When a La dopant on a Sr site (LaSr) in Sr2WAgO6 (C2/m) (on 1 of 6 sublattice sites) is calculated with HSE06 hybrid DFT (remark: doubtful: the cells may differ in a second way, such as a distortion that only some of them made, so their differences needn't come from the stated change), the ΔE_sub is -4.12 eV. We ran r²SCAN+D4 on SrIn8 (I4/mmm) (remark: doubtful: it includes the strain energy of another functional's geometry) and found that its formation energy from the elements is -0.18 eV atom⁻¹. We ran PBEsol+D3(BJ) on the (100) CaHOF surface (Pmn2_1) (film 10.6 angstroms in thickness) (remark: doubtful: it includes the strain energy of another functional's geometry) and found that its surface energy per unit area is 0.95 J m⁻². We ran HSE06+D3(BJ) on a vanadium dopant on a Hf site (site 4 of 4) in Hf2S3Se (P3m1) (on 1 of 12 sublattice sites) (remark: doubtful: the moment doesn't fit the electron count, so bands are partly filled on this k-mesh) and found that its computed maximum gap around the Fermi energy is 1.059 eV, its computed occupied-unoccupied gap is 0.000 eV, its total magnetization of the cell is 2 μB and its largest on-site spin moment is 1.833 μB. When a neutral Bi-on-Te antisite defect (BiTe) in In5Bi2Te (Fmm2) (relative to the pure elements, supercell of 32 atoms) is calculated with r²SCAN+D3(BJ), the formation enthalpy is 0.62 eV. When an Al dopant on a Sn site (AlSn) in SnGe3 (R-3m) (on 1 of 8 sublattice sites) is calculated with LAK, the average DOS within approximately ±0.4 eV of the Fermi level is 0.128 states/eV per atom. We ran DFT (PBEsol) on the (100) double perovskite Sr2CoOsO6 surface (I4/m) (film 8.2 angstroms in thickness) (remark: doubtful) and found that its net magnetic moment μ is 0.21 μB/atom. When the (110) surface of Ta3TiVC5 (I4mm) (6.6 Å film) is calculated with HSE06 hybrid DFT, the workfunction is 3.54 eV. We ran vdW-DF3-opt2 on the (010) Cs2SnHg2Te4 surface (C2/m) (film 9.4 angstroms in thickness) and found that its computed band gap is 0.85 eV. When Mn2ZnC (P6_3/mmc) is calculated with PBEsol+DMFT, the max. long-lived d moment (PM state) is 1.406 μB and the largest instantaneous d-electron local moment is 2.335 μB. When the (10-10) Mg3Ir2RhGa3 surface (P-62m) (film 18.8 angstroms in thickness) is calculated with DFT-LDA, the workfunction is 4.10 eV. We ran DFT (PBEsol) on the (001) Nb2NiGe2 surface (C2/m) (film 8.2 angstroms in thickness) and found that its workfunction is 4.13 eV.